| formula | symmetry | system | theory | remark | result |
|---|---|---|---|---|---|
| hydroxylated hexagonal La2O3(0001) (10.0 OH/nm²) | - | surface O atom (bonded to 2 La, and to Hf of the adsorbate; 0.2 Å below the adsorbate-free surface's top heavy atom; one of 2 alike) beside the adsorbed product of the step O-H* + O-Hf(NMe2)3* → (O)2Hf(NMe2)2* + HNMe2 (earlier: Hf(NMe2)4 binds at O-H and loses NMe2 as HNMe2), surface coverage 0.83 nm⁻² | r2SCAN ΔSCF on r2SCAN+rVV10 geometries | its lab check passed, but had no case like this; one of several forms of this termination; the surface is metastable, as it has a lower form; the substrate's O line converged slowly; the product may have lower forms; a little less sure, as it converged slowly | XPS chemical shift of O 1s from the substrate component 0.44 eV; screening component of the substrate-referenced oxygen 1s binding-energy shift 0.31 eV |
| amorphous Ga-Zn oxide (Ga:Zn = 1:2) | - | O atom (of a hydroxyl; neighbours Ga at 1.92 Å (which has 4 O), Zn at 2.08 Å (4 O), Zn at 2.22 Å (5 O); H at 0.970 Å; 0.97 Å from the defect) at interstitial H (charge +1; as a hydroxyl; nearest metals Ga at 2.4 Å, Zn at 2.5 Å, Zn at 2.6 Å, Ga at 2.8 Å and Zn at 3.1 Å) | LAK ΔSCF on r2SCAN geometries | a learned potential made the glass; without the cell's charged background, about 0.2 eV higher per unit of positive charge | core-electron binding energy shift ΔCEBE of O 1s from the O mean in the defect-free film 2.51 eV |
| low-density non-crystalline InGaZnO4 (mass density 4.75 g/cm³) | - | random atom, defectless | r2SCAN ΔSCF | not checked against measurements; a learned potential made the glass | O 1s BE shift vs. the defect-free film's O mean (average of the 4 sites with 1 In, 1 Ga, and 2 Zn nearest neighbors) 0.15 eV; ΔEB(O 1s) averaged over the 4 sites with a first coordination shell of 1 In and 2 Zn, measured from the mean O value in the film without defects -0.41 eV; mean Zn 2p binding energy of 16 sites minus that of all Zn atoms in the defect-free film 0.00 eV; Zn 2p BE shift vs. the defect-free film's Zn mean (lowest of 16 sites) -0.62 eV; highest of 16 site-resolved zinc 2p binding-energy shifts, with the zinc mean in the defect-free film taken as zero 0.75 eV; Zn 2p XPS BE shift variability between sites (1 SD, n = 16) 0.43 eV |
| Al2O3 on In3GaZn2O8 (both amorphous) | - | O atom (bonded to 1 Zn at 1.98 Å and 3 In at 2.08 to 2.16 Å; 6.6 Å into the amorphous In3GaZn2O8 from the interface) in a stack | PBEsol ΔSCF on HSE06 geometries | atoms' shifts narrowly missed their lab check; one small model of the interface | ΔEB(O 1s) referenced to the average line position inside the a-In3GaZn2O8 layer 0.03 eV; initial-state O 1s core-level shift with respect to the average line position inside the a-In3GaZn2O8 0.00 eV; screening contribution to the O 1s binding energy shift relative to the average in the amorphous In3GaZn2O8 interior 0.03 eV |
| α-quartz SiO2 | P3221, no. 154 | F–H defect pair (F_{O}–H_{i}), charge 0, atom: O with 2 Si at 1.59 to 1.60 Å, 2.4 Å from the defect | HSE06 ΔSCF on r2SCAN geometries | such values missed their lab check | binding-energy shift of the O 1s photoemission peak from its position in the defect-free material -0.23 eV |
| amorphous SiO2 between TaN(001) electrodes with 4.0 more O per nm² | - | O atom (bonded to 2 Si at 1.59 to 1.61 Å with an angle of 144°; 4.7 Å into the amorphous SiO2 from the electrode's outer plane) in a stack | PBEsol ΔSCF on r2SCAN geometries | atoms' shifts narrowly missed their lab check; one small model of the interface; the shift's zero is unsure by a few tenths of an eV | oxygen 1s binding energy minus its average over the amorphous SiO2 region 3 to 5.5 Å away from the metal -0.11 eV; initial-state part of the O 1s XPS chemical shift, measured from the mean peak position 3–5.5 Å away from the metal in the amorphous SiO2 -0.20 eV; screening contribution to the O 1s binding energy shift relative to the average at 3–5.5 Å from the metal in amorphous SiO2 0.09 eV |
| β-Ga2O3 | - | N–Si defect pair (N_{O}–Si_{Ga}), charge 0, on the O site with 4 Ga at 1.87 to 2.07 Å and the Ga site with 4 O at 1.84 to 1.87 Å, atom: O with 1 Si at 1.67 Å and 2 Ga at 2.04 Å, 1.7 Å from the defect | r2SCAN ΔSCF | such values missed their lab check | O 1s BE shift referenced to the same crystallographic site in the pristine host 0.58 eV; ΔEB(O 1s) relative to the perfect-crystal O site average 0.35 eV; O 1s initial-state CLS vs. the equivalent site in defect-free bulk 0.33 eV; ΔEB(O 1s) due to final-state effects (vs. the same site in the pristine host) 0.25 eV |
| rutile GeO2 | P42/mnm, no. 136 | Al replacing Ge, charge -1, atom: O with 2 Ge at 1.85 to 1.86 Å and 1 Al at 1.88 Å, 1.9 Å from the defect | r2SCAN ΔSCF | such values missed their lab check | binding-energy shift of the O 1s photoemission peak from its position in the defect-free material -0.71 eV; initial-state component of the oxygen 1s XPS chemical shift, referenced to the defect-free host -0.93 eV; final-state term of the O 1s CLS (referenced to the defect-free bulk) 0.22 eV |
| amorphous In-Ga-Zn oxide (In:Ga:Zn = 2:1:1) | - | O atom (neighbours Ga at 1.94 Å (which has 4 O), Zn at 2.06 Å (5 O), In at 2.07 Å (6 O), In at 2.23 Å (5 O)), defect-free, quenched sample 4 | r2SCAN ΔSCF | not checked against measurements; a learned potential made the glass | core-electron binding energy shift ΔCEBE of O 1s from the O mean in the defect-free film 0.13 eV |
| diamond-cubic Ge | Fd-3m, no. 227 | As–O defect pair (As_{Ge}–O_{i}), at the measured lattice, charge +1, atom: O with 2 Ge at 1.78 to 1.80 Å, part of the defect | PBEsol ΔSCF on r2SCAN geometries | such values missed their lab check; one k-point can split like atoms by about 0.3 eV | O 1s XPS chemical shift vs. interstitial O (q = 0) 0.33 eV |
| alpha-Al2O3 | R-3c, no. 167 | O–O defect pair (O_{i}–O_{i}), charge -2, atom: O with 4 Al at 1.86 to 1.91 Å and 5 O at 2.22 to 2.39 Å, part of the defect | r2SCAN ΔSCF | such values missed their lab check | binding-energy shift of the O 1s photoemission peak from its position in the defect-free material -2.09 eV; initial-state component of the oxygen 1s XPS chemical shift, referenced to the defect-free host -2.13 eV; final-state term of the O 1s CLS (referenced to the defect-free bulk) 0.04 eV |
| a-Al2O3 between two TiN(001) contacts (5.2 extra O/nm²) | - | O atom (bonded to 3 Al at 1.77 to 1.90 Å; 2.4 Å from the defect's centre; 4.1 Å into the amorphous Al2O3 from the electrode's outer plane) at an O vacancy (3.8 Å into the amorphous Al2O3 from the electrode's outer plane) in a stack | PBEsol ΔSCF on r2SCAN geometries | atoms' shifts narrowly missed their lab check; one small model of the interface; the stack has a lower, rebuilt form; the shift's zero is unsure by a few tenths of an eV | EB(O 1s) − ⟨EB⟩(O 1s in defect-free amorphous Al2O3, 3–5.5 Å from the metal) 0.84 eV; O 1s ΔBE, initial-state part (ref. mean line 3–5.5 Å from the metal in defect-free a-Al2O3) 0.82 eV; core-hole screening contribution to the O 1s binding energy shift, referenced to the average over sites 3–5.5 Å from the metal in defect-free a-Al2O3 0.02 eV |
| HfO2 on InGa3Zn2O8 (both amorphous) | - | O atom (bonded to 3 Hf at 2.05 to 2.12 Å; 5.5 Å into the amorphous HfO2 from the interface) in a stack | PBEsol ΔSCF on HSE06 geometries | atoms' shifts narrowly missed their lab check; one small model of the interface; includes this model's interface dipole | ΔEB(O 1s) referenced to the average line position inside the a-InGa3Zn2O8 layer -0.84 eV; initial-state O 1s core-level shift with respect to the average line position inside the a-InGa3Zn2O8 -0.88 eV; screening contribution to the O 1s binding energy shift relative to the average in the amorphous InGa3Zn2O8 interior 0.04 eV |
| indium gallium oxide (amorphous, 1 In per 5 Ga) | - | O atom (neighbours Ga at 1.89 Å (which has 4 O), Ga at 1.89 Å (4 O), Ga at 1.91 Å (5 O)), defect-free, melt-quenched sample 1 | r2SCAN ΔSCF | not checked against measurements; a learned potential made the glass | core-electron binding energy shift ΔCEBE of O 1s from the O mean in the defect-free film 0.22 eV |
| amorphous In-Zn oxide (In:Zn = 1:5) | - | O atom (neighbours Zn at 2.02 Å (which has 5 O), Zn at 2.05 Å (5 O), In at 2.20 Å (6 O), In at 2.26 Å (5 O)), defect-free, quenched sample 2 | r2SCAN ΔSCF | not checked against measurements; a learned potential made the glass | core-electron binding energy shift ΔCEBE of O 1s from the O mean in the defect-free film -0.24 eV |
| monoclinic HfO2 | - | N–vacancy defect pair (N_{O}–V_{O}), charge +3, on the O site with 3 Hf at 2.04 to 2.14 Å, atom: O with 1 N at 1.53 Å and 2 Hf at 2.06 to 2.17 Å, 1.5 Å from the defect | r2SCAN ΔSCF | such values missed their lab check | O 1s BE shift referenced to the same crystallographic site in the pristine host 2.11 eV; ΔEB(O 1s) relative to the perfect-crystal O site average 1.87 eV; O 1s initial-state CLS vs. the equivalent site in defect-free bulk 2.22 eV; ΔEB(O 1s) due to final-state effects (vs. the same site in the pristine host) -0.11 eV |